Computed values

reaction Al(dmap)(CH3)* → Al(CH3)* + dmap* on Cu(111), dmap: 1-dimethylamino-2-propoxide by optB88-vdW//rev-vdW-DF2 (remark: this method puts whole depositions too far uphill) => reaction energy (each species adsorbed separately) 1.11 eV
Ca-Ti co-doped h-BN-like GaN (4.17% Ca, 4.17% Ti of cation sites), constrained to be planar, cell and ions relaxed to zero stress, single Ga$_{44}$Ca$_{2}$Ti$_{2}$N$_{48}$ SQS cell by DFT (PBEsol) (remark: not checked against measurements) => lattice constant a 3.344 Å, lattice constant c 4.677 Å